1. Hf2ZrSnS8 in P2/m, +3.6% biaxial strain in the (001) plane: PBE+D3(BJ) mean atomic volume 23.1 Å3/atom